First-principles data

## BiAsTa2O4S4, sheet
GGA-PBEsol results
remark: doubtful
IP: 6.3 eV

## Hf<sub>2</sub>Se<sub>3</sub>S, free-standing 2D crystal, uniaxial strain ε<sub>xx</sub> = +1.6%, x ∥ shortest lattice vector
revTPSS results
IP: 5.7 eV

## SnSSe, free-standing 2D crystal, in-plane ε<sub>xx</sub> = ε<sub>yy</sub> = -1.6%
r²SCAN+rVV10 results
remark: doubtful
IP: 6.4 eV

## InGaSSe, free-standing 2D crystal
HSE06@PBE results
remark: doubtful
IP: 6.6 eV

## bismuth telluride chloride, free-standing 2D crystal, uniaxial strain ε<sub>xx</sub> = -0.8%, x ∥ shortest lattice vector
PBE+D3 results
remark: doubtful
IP: 6.0 eV

## HfSe2, sheet, on the lattice of HfS2
GGA-PBE results
IP: 5.2 eV

## SrBi<sub>2</sub>O<sub>4</sub>, free-standing 2D crystal
HSE06@PBE results
IP: 5.8 eV

## Bi<sub>4</sub>Sb<sub>2</sub>Te<sub>9</sub>, free-standing 2D crystal
GGA-PBEsol results
IP: 5.2 eV

## HfTiS6, sheet
rSCAN results
remark: doubtful
IP: 6.1 eV

## Mo<sub>2</sub>S<sub>3</sub>Se, free-standing 2D crystal, in-plane ε<sub>xx</sub> = ε<sub>yy</sub> = +1%
SCAN results
remark: doubtful
IP: 6.1 eV

## tin(II) telluride, free-standing 2D crystal, in-plane uniaxial ε = +0.75%, ⊥ shortest lattice translation
GGA-PBE results
remark: doubtful: the k-points may have missed a band edge, or a crossing of bands
IP: 4.1 eV

## Sb2Te3, sheet
GGA-PBE results
IP: 5.1 eV

## ScTeCl, free-standing 2D crystal
LDA results
IP: 7.1 eV

## WMoS<sub>3</sub>Se, free-standing 2D crystal, +1.6% in-plane uniaxial strain perpendicular to the shortest lattice vector, other dimensions fixed
r²SCAN results
remark: doubtful
IP: 6.0 eV

## CdSeMoO<sub>6</sub>, free-standing 2D crystal
r²SCAN+rVV10 results
IP: 8.9 eV

## PbSnO<sub>2</sub>, free-standing 2D crystal, uniaxial strain ε<sub>xx</sub> = -1.5%, x ∥ shortest lattice vector
GGA-PBEsol results
remark: doubtful
IP: 5.7 eV

## BiSbTe<sub>3</sub>, free-standing 2D crystal
GGA-PBEsol results
remark: doubtful
IP: 4.2 eV

## gallium(III) nitride, free-standing 2D crystal
PBE0@PBE results
IP: 6.6 eV

## ScSbSeTe<sub>2</sub>, free-standing 2D crystal
TPSS results
remark: doubtful
IP: 5.1 eV

## Ge2S3Se, sheet
LDA results
remark: doubtful
IP: 6.1 eV

## Sb2Se2Te, sheet
HSE06 results
remark: doubtful
IP: 5.9 eV

## CdInAlO<sub>4</sub>, free-standing 2D crystal
TPSS results
remark: doubtful
IP: 4.8 eV

## B<sub>2</sub>PN, free-standing 2D crystal, uniaxial strain ε<sub>xx</sub> = +1.6%, x ∥ shortest lattice vector
GGA-PBE results
IP: 5.2 eV

## VSSe, free-standing 2D crystal, in-plane ε<sub>xx</sub> = ε<sub>yy</sub> = +1%
r²SCAN results
remark: doubtful
IP: 6.2 eV

## WMoSe<sub>4</sub>, free-standing 2D crystal, in the WMoS<sub>4</sub> lattice
GGA-PBE results
IP: 5.1 eV

## zirconium ditelluride, free-standing 2D crystal, in-plane ε<sub>xx</sub> = ε<sub>yy</sub> = +6%
r²SCAN results
IP: 5.3 eV

## Ge4SSeTe2, atomically thin sheet, +0.8% biaxial strain in its plane
vdW-DF-cx results
IP: 4.5 eV

## TiSSe, free-standing 2D crystal, in the SnSSe lattice
HSE06 results
remark: doubtful
IP: 6.4 eV

## In8Te2Se5S, sheet, +3% uniaxial strain in its plane, at right angles to a shortest lattice vector
HSE06@PBE results
IP: 6.1 eV

## ZrSnS2Se2, sheet, +1% uniaxial strain along a shortest lattice vector
HSE03 results
remark: doubtful
IP: 6.5 eV

## GeSSe, free-standing 2D crystal
GGA-PBE results
remark: doubtful
IP: 5.7 eV

## GaSe, sheet, +1.6% biaxial strain in its plane
GGA-PBEsol results
IP: 5.8 eV